Pd6FeMn (P4/mmm, no. 123) by PBEsol => unit-cell parameter a 3.841 Å, lattice constant c 7.664 Å, mass density 11.00 g/cc, average nearest-neighbor distance 2.699 Å
FeMoB8 (C2/m, no. 12), -0.75% uniaxial strain along [010] by PBE => unit-cell parameter a 7.370 Å, lattice parameter b 2.984 Å, lattice constant c 7.284 Å, mass density 4.993 g/cc, average nearest-neighbor distance 1.809 Å, minimum distance from B to its nearest neighbors 1.719 Å
Sr2NaSiI (P4mm, no. 99) by PBEsol => unit-cell parameter a 6.079 Å, lattice constant c 5.683 Å, mass density 2.793 g/cc, average nearest-neighbor distance 3.018 Å, minimum distance from Sr to its nearest neighbors 3.060 Å, longest Sr bond length in the first coordination shell 3.419 Å
Mg3F2Br4 (I4/mmm, no. 139) by PBEsol => unit-cell parameter a 7.723 Å, lattice constant c 7.567 Å, mass density 3.168 g/cc, average nearest-neighbor distance 2.258 Å, minimum distance from F to its nearest neighbors 1.892 Å, longest F bond length in the first coordination shell 1.892 Å
TaCr3CN3 (P3m1, no. 156), +0.8% uniaxial strain along [0001] by PBEsol => unit-cell parameter a 2.756 Å, lattice constant c 10.64 Å, mass density 9.275 g/cc, average nearest-neighbor distance 2.041 Å, minimum distance from N to its nearest neighbors 2.016 Å, longest N bond length in the first coordination shell 2.194 Å
wurtzite ZnS (P63mc), -0.5% biaxial strain in the (0001) plane by PBE => unit-cell parameter a 3.827 Å, lattice constant c 6.326 Å, mass density 4.033 g/cc, average nearest-neighbor distance 2.351 Å, minimum distance from S to its nearest neighbors 2.351 Å, longest S bond length in the first coordination shell 2.360 Å [observed: unstrained ZnS (hexagonal, P63mc): a = 3.82, c = 6.26 Å; unstrained ZnS (wurtzite 2H, P63mc): density 4.09 g/cm³ (X-ray density)]
Mn4MgS6 (R-3, no. 148), -3.6% biaxial strain in the (0001) plane by PBEsol => unit-cell parameter a 5.671 Å, lattice constant c 17.04 Å, mass density 4.582 g/cc, average nearest-neighbor distance 2.329 Å, minimum distance from S to its nearest neighbors 2.313 Å, longest S bond length in the first coordination shell 2.453 Å
Ni3Y2LuSb3 (P3m1, no. 156) by PBE => unit-cell parameter a 4.477 Å, lattice constant c 10.96 Å, mass density 7.802 g/cc, average nearest-neighbor distance 2.720 Å, minimum distance from Sb to its nearest neighbors 2.677 Å, longest Sb bond length in the first coordination shell 2.780 Å
GeSi3O8 (C2, no. 5) by r2SCAN => unit-cell parameter a 7.059 Å, lattice parameter b 7.051 Å, lattice constant c 6.928 Å, mass density 2.744 g/cc, average nearest-neighbor distance 1.626 Å, cell angle beta (conventional cell) 90.22 deg
HgCdBr4 (P-4m2, no. 115), +0.75% biaxial strain in the (001) plane by PBE+D3(BJ) => unit-cell parameter a 4.205 Å, lattice constant c 11.26 Å, mass density 5.275 g/cc, average nearest-neighbor distance 2.651 Å, minimum distance from Cd to its nearest neighbors 2.635 Å, longest Cd bond length in the first coordination shell 2.635 Å
TaSiC2 (P3m1, no. 156), -1% biaxial strain in the (0001) plane by PBE => unit-cell parameter a 3.189 Å, lattice constant c 16.66 Å, mass density 7.912 g/cc, average nearest-neighbor distance 1.964 Å, minimum distance from Ta to its nearest neighbors 2.042 Å, longest Ta bond length in the first coordination shell 2.170 Å
NiCo2FeB4 (Pm, no. 6), -3% biaxial strain in the (100) plane by PBE => unit-cell parameter a 4.047 Å, lattice parameter b 2.944 Å, lattice constant c 5.091 Å, mass density 7.546 g/cc, average nearest-neighbor distance 1.937 Å, minimum distance from Ni to its nearest neighbors 2.107 Å
Pt3Ru3Ce2B4 (P6/mmm, no. 191), -0.75% uniaxial strain along [0001] by PBEsol => unit-cell parameter a 5.672 Å, lattice constant c 5.777 Å, mass density 12.50 g/cc, average nearest-neighbor distance 2.260 Å, minimum distance from Ce to its nearest neighbors 2.702 Å, longest Ce bond length in the first coordination shell 2.702 Å
AlInSb2 (I-42d, no. 122), +3% biaxial strain in the (001) plane by PBEsol => unit-cell parameter a 6.529 Å, lattice constant c 12.25 Å, mass density 4.901 g/cc, average nearest-neighbor distance 2.735 Å, minimum distance from Al to its nearest neighbors 2.697 Å, longest Al bond length in the first coordination shell 2.697 Å
Pt2Ni2GeSi3 (Pm) by PBE => unit-cell parameter a 5.449 Å, lattice parameter b 3.507 Å, lattice constant c 5.936 Å, mass density 9.728 g/cc, average nearest-neighbor distance 2.350 Å, cell angle beta (conventional cell) 90.37 deg
Pt3NiGe2Si2 (Pm) by PBEsol => unit-cell parameter a 5.523 Å, lattice parameter b 7.184 Å, lattice constant c 5.991 Å, mass density 11.81 g/cc, average nearest-neighbor distance 2.401 Å, cell angle beta (conventional cell) 90.03 deg
AlCrTiC (P3m1, no. 156), -1.5% uniaxial strain along [0001] by PBEsol => unit-cell parameter a 2.927 Å, lattice constant c 25.80 Å, mass density 4.819 g/cc, average nearest-neighbor distance 2.166 Å, minimum distance from Ti to its nearest neighbors 2.061 Å, longest Ti bond length in the first coordination shell 2.065 Å
Li3Co2VO6 (C2/m), -2% uniaxial strain along [010] by PBEsol => unit-cell parameter a 14.81 Å, lattice parameter b 2.774 Å, lattice constant c 5.004 Å, mass density 4.891 g/cc, average nearest-neighbor distance 1.961 Å, minimum distance from V to its nearest neighbors 1.969 Å
NbTa2CN2 (Imm2, no. 44), +1% biaxial strain in the (001) plane by PBE => unit-cell parameter a 5.930 Å, lattice parameter b 9.324 Å, lattice constant c 5.186 Å, mass density 11.46 g/cc, average nearest-neighbor distance 2.104 Å, minimum distance from C to its nearest neighbors 2.083 Å
Ti2PbSrO6 (I-42m, no. 121), at 12 GPa by PBEsol => unit-cell parameter a 5.406 Å, lattice constant c 7.725 Å, mass density 7.157 g/cc, average nearest-neighbor distance 2.054 Å, minimum distance from O to its nearest neighbors 1.924 Å, longest O bond length in the first coordination shell 1.931 Å
Sn4In2Ru4Gd (I-42m, no. 121) by PBE+U => unit-cell parameter a 7.029 Å, lattice constant c 9.694 Å
Nb4AlSiC2 (Pm), at 20 GPa by PBEsol => unit-cell parameter a 4.641 Å, lattice parameter b 2.997 Å, lattice constant c 7.380 Å, mass density 7.364 g/cc, average nearest-neighbor distance 2.171 Å
GaIn5N6 (P31m, no. 157) by LDA => unit-cell parameter a 5.972 Å, lattice constant c 5.576 Å, mass density 7.017 g/cc, average nearest-neighbor distance 2.050 Å
Ir4TiZr (F-43m, no. 216) by PBEsol => unit-cell parameter a 7.279 Å, mass density 15.64 g/cc, average nearest-neighbor distance 2.718 Å